Computed values

Q: What does DFT (r2SCAN) give for tetragonal intermetallic NiAl12(107) surface (space group No. 139) (spin-paired calculation)?
A: The surface energy σ is 1.1 J m-2.

Task: estimate the HSE06, with the vacuum from r2SCAN+rVV10 result for the (110) surface of Ra2ZnN2 (space group I4/mmm).
Answer: ionization energy (HSE06) 2.92 eV and depth of the HSE06 conduction band minimum below the vacuum level 1.86 eV

Q: What does DFT (r2SCAN) give for orthorhombic aluminum oxide bromide (space group No. 59)?
A: The electronic part of the relative permittivity at the r²SCAN level is 3.32.

Q: What does DFT (r2SCAN) give for tetragonal LiKSiF6 (space group No. 131)?
A: The net magnetization is 0.0 Bohr magnetons per atom.

Task: estimate the the study of a defect (r2SCAN+rVV10, against HSE06's band edges, with one trapped carrier's self-interaction removed) result for the As_Se defect in orthorhombic diyttrium triselenide (space group No. 70).
Answer: ΔHf of the defect at EF = E_VBM + Eg/2 in its most favorable growth limit 1.42 eV

Task: estimate the DFT (r2SCAN) result for tetradymite-type Hf2PTe2.
Answer: net magnetization 0.0 Bohr magnetons per atom

Q: What does PBE-D3 give for the C2H4···Ca adsorption complex with Ca embedded in MgO(001) at −3% substrate strain?
A: The distance to the site is 3.01 Å and the vacuum-level shift ΔE_vac is -0.26 eV.

Task: estimate the vdW-DF-cx result for Be4TeSe3 (space group I-42m).
Answer: formation energy -0.7 eV/atom

Q: What does r2SCAN+rVV10 give for KBCl4 (space group I-42m)?
A: The net magnetization is 0.0 Bohr magnetons per atom.

Task: estimate the DFT-PBE result for cubic intermetallic Pt2Hg (space group No. 227).
Answer: density ρ 17.81 g/cm3, energy above the convex hull of competing phases 182 meV/atom, cohesive energy Ec 3.62 eV/atom and electronic DOS g(EF) 1.05 per eV per atom

Task: estimate the a learned potential, on slabs that it relaxed and DFT didn't result for tetragonal thulium silver sulfide (TmAgS2) (space group No. 109).
Answer: Wulff-averaged surface energy from slabs optimized by a machine learning interatomic potential without DFT relaxation 0.63 J m-2, fractional contribution of the dominant facet family to the Wulff surface area, using MLFF-relaxed rather than DFT-relaxed slabs 74 %, Wulff shape flatness (MLIP-relaxed slabs, no DFT relaxation) 1, Wulff shape elongation (MLIP-relaxed slabs, no DFT relaxation) 1.02 and Wulff particle sphericity Ψ (surface slabs relaxed by a machine-learning force field, not DFT) 0.90

Task: estimate the VASP (PBE+U) result for Sr–O in 400 nm of Ga18In18N36, doped to 3e16 cm⁻³.
Answer: defect level above the VBM 0.3481 eV and open-circuit voltage Voc 1.31 V

Task: estimate the DFT-PBE result for K4NaAlS4 (space group I-4).
Answer: density ρ 1.87 g/cm3, energy above the convex hull of competing phases 78 meV/atom and cohesive energy Ec 3.17 eV/atom

Task: estimate the r2SCAN+rVV10 result for perovskite barium zirconium trisulfide(011) surface (space group No. 62).
Answer: ionization potential 5.7 eV

Q: What does HSE (33% exact exchange) defect and phase energies in mass action give for GaP doped to 10^15.6 cm⁻³ with magnesium, grown at 800 °C in 10^−1 bar of hydrogen with the anion chemical potential a fraction 0.5 of the way from the anion-poor to the anion-rich limit, and subsequently annealed at 475 °C?
A: The μ − μ_sat is -0.829 eV.

Task: estimate the hybrid DFT (HSE06) result for rhombohedral silver bismuth iodide (Ag3Bi5I12) (space group No. 146).
Answer: theoretical band gap 2.1 eV